| compound | case | functional | remark | (+1/-1) charge transition level above the VBM of amorphous HfO₂ [eV] |
|---|---|---|---|---|
| V_O with added H near the a-HfO₂/a-SiO₂ interface | 0.8 Å into the amorphous SiO2 from interface 1 | TASK | one site in one model; includes a wider rearrangement of the stack; the same calculation in HSE06 missed its lab check | 3.30 |